First-principles data

Zr₃NbO₈ (Pmm2) was studied in LDA, where its average DOS within approximately ±0.4 eV of the Fermi level equals 0.338 states/eV per atom.
Within LDA, In4CuO7 (C2/m) is found to have an average DOS within approximately ±0.4 eV of the Fermi level of 0.096 states/eV per atom.
Fe₄Ni₈In₃Ga (Pm3̄m) was studied in r²SCAN, where its average DOS within approximately ±0.4 eV of the Fermi level equals 0.800 states/eV per atom, its spin polarisation in the vicinity of the Fermi level equals -49.34 % and its largest atomic spin magnetic moment equals 3.209 μB.
Within PBEsol, NbV3Rh12 (Im-3m) is found to have an average DOS within approximately ±0.4 eV of the Fermi level of 0.719 states/eV per atom.